DFT results

TiN(111) surface with a full O monolayer at bulk-continuation N sites, one in three O present as O-H, reaction Ru(tmm)(CO)3 → Ru(tmm)(CO)2* + CO (Ru(tmm)(CO)3 = tricarbonyl(trimethylenemethane)ruthenium) at a full inhibitor layer of 3-hexyne (bound by hexyne + H* → C6H11*; 3.1 per nm²), 1.62 nm² surface unit cell
functional: optB88-vdW//r2SCAN+rVV10
remark: not checked against measurements; from a constrained structure, not a true saddle
TS energy relative to separated reactants: 5.27 eV
activation barrier from the adsorbed state: 5.81 eV
inhibitor-induced shift in transition-state energy (inhibited minus uninhibited surface, each at its best site): 4.36 eV